At the GAM level, SrBaSi3 (Amm2) (remark: doubtful: it includes the strain energy of another functional's geometry) shows an excess enthalpy over a mechanical mixture of Cmcm Sr2Si3 and Cmcm Ba2Si3 of 14.47 meV per atom.

At the r2SCAN meta-GGA level, gallium(010) surface (Cmcm) (16.0 Å thick layer) shows a mean distance to the closest neighbouring atom of 2.717 Å, a distance between the top and bottom atomic planes of the slab of 14.13 Å and a shortest interatomic contact of 2.693 Å.

According to GGA-PBEsol, Pt2B(10-11) surface (P63/mmc) (7.3 Å thick layer) has a workfunction of 5.37 eV.

According to r2SCAN meta-GGA, ZnTi3N (P63/mmc) has a length of lattice vector a of 5.682 Å and a cell length c of 4.878 Å.

At the OFR2 level, a neutral tin vacancy in Sn3Sc5 (P63/mcm) (32-atom supercell, Sn-rich conditions) (remark: doubtful: it includes the strain energy of another functional's geometry) shows an E_f of 3.56 eV.

According to r2SCAN meta-GGA, the (010) surface of Hf2NbVN4 (Cm) (7.8 Å film) has a density of electronic states g(E) within roughly 0.2 eV on either side of the Fermi level of 0.395 states/eV per atom.

At the r2SCAN+rVV10 level, the (010) surface of Mg2C3 (C2/m) (7.0 Å film) (remark: doubtful: it includes the strain energy of another functional's geometry) shows a surface energy γ of 0.95 J/m^2.

According to r2SCAN meta-GGA, a (010)-oriented slab of RuMo2Nb3 (thickness ≈ 14 Å, indexed as {110} in the underlying cubic cell, Co substituted for the outermost Ru) has a density of electronic states g(E) within roughly 0.2 eV on either side of the Fermi level of 0.688 states/eV per atom and a spin polarization P close to the Fermi level of -2.56 %.

At the GGA-PBEsol level, Al2CuRu(110) surface (Fm-3m) (10.5 Å thick layer) shows a surface energy γ of 1.61 J/m^2.

At the vdW-DF2 level, the (110) surface of BeTlCl3 (C2/m) (20.4 Å film) shows an electron affinity of 3.17 eV.

At the HSE06 hybrid DFT level, a neutral arsenic vacancy (next to 3 Ga and 1 In) in Ga3In2As3Sb2 (Cm) (30-atom supercell, elemental reference states) (remark: doubtful: it includes the strain energy of another functional's geometry) shows an E_f of 3.36 eV.

At the PET-OMat-S (machine-learned potential) level, ZnCu4La5 (P4/mmm) shows a lowest ω_opt(Γ) (< 0 if imaginary) of 29.01 cm⁻¹.